Simulation summary

When double perovskite CoCa$_{2}$TeO$_{6}$ is calculated with r2SCAN+U, the thermal-conductivity-weighted median phonon mean free path Λ$_{50}$ at 300 K (Boltzmann transport, r2SCAN with Hubbard U) is 24.8 nm and the r2SCAN+U BTE 4ph share of heat-carrying phonon scattering at T = 300 K is 8.9 %.
We ran LDA against the same mixture relaxed again on BaZnOTe in P63mc (compare: mixture) and found that its ΔE$_{LDA}$ vs. competing-phase mixture is -24 meV atom⁻¹.
When orthorhombic SnNi$_{4}$ in #74 is calculated with r2SCAN, the E$_{f}$ is -0.04 eV per atom.
We ran r2SCAN on tetragonal NbNa$_{2}$RbO$_{4}$ in #121 and found that its high-frequency dielectric constant ε$_{∞}$ (r2SCAN) is 2.74.
We ran rev-vdW-DF2 on BaSn2 in P-3m1 and found that its E$_{f}$ is -0.66 eV per atom.
When a (112)-oriented tetragonal Cu$_{6}$CaGe$_{2}$ surface in #123 is calculated with r2SCAN, the γ$_{surf}$ is 1.23 J m⁻².
We ran r2SCAN on the (101) surface of HoPt in Pnma and found that its γ$_{surf}$ is 1.35 J m⁻².
When rhombohedral Hf$_{3}$MgN$_{4}$ in #166 is calculated with r2SCAN, the E$_{f}$ is -1.80 eV per atom.
When orthorhombic SnZr$_{2}$Tm in #63 is calculated with r2SCAN, the λ⟨ω²⟩ is 57.4 meV² and the logarithmic average phonon frequency ω$_{log}$ in r2SCAN is 15.2 meV.
We ran r2SCAN on WGe2 in P6222 and found that its computed band gap is 0.00 eV.
We ran r2SCAN on hexagonal Al$_{3}$YC$_{3}$ in #194 and found that its mass density is 3.91 g/cm^3, its energy above the lowest-energy combination of other phases is -79 meV atom⁻¹ and its E$_{coh}$ is 5.82 eV per atom.
We ran r2SCAN+D4 on rhombohedral Sc$_{2}$GeCl$_{2}$ in #166 and found that its mass density is 3.43 g/cm^3 and its energy above the lowest-energy combination of other phases is -18 meV atom⁻¹.
We ran HSE06 on Na2Se2O7 in P-1 and found that its phonon thermal conductivity along a at 300 K from the BTE with HSE06 force constants is 0.66 W/m-K, its lattice thermal conductivity along the b axis at 300 K from the Boltzmann transport equation with HSE06 is 0.99 W/m-K, its κ$_{L}$,c (300 K, BTE, HSE06) is 0.88 W/m-K, its phonon MFP at 50% of cumulative κ$_{L}$ at 300 K from the HSE06 Boltzmann transport equation is 5.5 nm, its κ$_{L}$,avg (300 K, isotopically pure, BTE, HSE06) is 0.85 W/m-K and its Γ$_{4ph}$/Γ$_{total}$ of heat-carrying modes (300 K, BTE, HSE06) is 29.0 %.
We ran r2SCAN on monoclinic ZnBi$_{4}$O$_{9}$ in #13 and found that its mass density is 8.60 g/cm^3, its energy above the lowest-energy combination of other phases is 64 meV atom⁻¹ and its E$_{coh}$ is 3.67 eV per atom.
We ran r2SCAN on a (120)-oriented orthorhombic MnTlCl$_{3}$ surface in #62 and found that its γ$_{surf}$ is 0.25 J m⁻².
We ran r2SCAN+U on monoclinic Cu$_{2}$Ba$_{4}$O$_{7}$ in #14 and found that its mass density is 6.26 g/cm^3 and its energy above the lowest-energy combination of other phases is -11 meV atom⁻¹.